Q: What does r²SCAN give for MgPtPd2 in P4/mmm?
A: The cell length a is 3.958 Å and the cell length c is 3.876 Å.

Q: What does SevenNet-0 (machine-learned potential) give for Zr<sub>4</sub>Ir<sub>4</sub>Si<sub>3</sub>Ge in Pm, monoclinic?
A: The Hill-averaged shear modulus G<sub>H</sub> is 42.68 GPa, the VRH Young's modulus is 118.4 GPa, the ω<sub>max</sub>(Γ) of the simulation cell is 353.8 cm⁻¹, the energy relative to the composition-weighted average of ZrIrGe and ZrIrSi in their Pnma forms is 4.739 meV per atom, the Poisson's ratio from the Hill-averaged bulk and shear moduli is 0.388 and the speed of sound (longitudinal, polycrystalline) is 4.641 km/s.

Q: What does HSE12s give for S on the As site (site 1 of 2) in Y<sub>4</sub>As<sub>3</sub>Sb in Cmmm, orthorhombic (1 in every 12 substituted)?
A: The N(E) within ~0.4 eV of E<sub>F</sub> is 0.105 states/eV per atom.

Q: What does r²SCAN give for a neutral vacant Ga site (next to 3 As and 1 P) in InGa<sub>3</sub>P<sub>2</sub>As<sub>2</sub> in P3m1, trigonal (32-atom cell, μ<sub>i</sub> = μ<sub>i</sub>(pure element))?
A: The defect formation energy is 3.7 eV.

Task: estimate the HSE06 result for a (010) slab of CdHgZn<sub>2</sub>Te<sub>4</sub> (cadmium mercury zinc telluride) in Cm, monoclinic (8.8 Å thick layer).
Answer: E<sub>surf</sub> 0.2 J/m^2

Task: estimate the LDA result for Se substituting for Te (4-fold site) in MoSn3S4Te4 in Cm (1 in 8).
Answer: N(E) within ~0.4 eV of E<sub>F</sub> 0.499 states/eV per atom

Task: estimate the r²SCAN result for Si on the Ga site in Sr<sub>5</sub>Ga<sub>2</sub>Al<sub>3</sub>Sn intermetallic in P-6m2, hexagonal (1 in every 6 substituted).
Answer: ΔE<sub>sub</sub> 0.0 eV

Task: estimate the TPSS result for AuCd<sub>2</sub>GaO<sub>4</sub> (gold cadmium gallium oxide) in Aem2, orthorhombic.
Answer: N(E) within ~0.4 eV of E<sub>F</sub> 0.253 states/eV per atom

Task: estimate the MACE-MPA-0 (machine-learned potential) result for the neutral B interstitial in Ag<sub>5</sub>Al<sub>3</sub> intermetallic in P-4m2, tetragonal (32-atom simulation cell, Ag-rich chemical potentials).
Answer: defect formation energy 2.3 eV

Task: estimate the PET-OMAD-S (machine-learned potential) result for Ti<sub>4</sub>GaGeN<sub>2</sub> in P-6m2, hexagonal (remark: without LO-TO splitting).
Answer: top zone-centre optical mode 605 cm⁻¹

Task: estimate the PBEsol result for Lu on the Sc site in rock-salt scandium monoselenide in Fm-3m, cubic (1 in every 16 substituted).
Answer: N(E) within ~0.4 eV of E<sub>F</sub> 0.611 states/eV per atom

Task: estimate the PBEsol result for Pd on the Cu site in MgPtCuIn intermetallic in F-43m, cubic (1 in every 8 substituted).
Answer: N(E) within ~0.4 eV of E<sub>F</sub> 0.314 states/eV per atom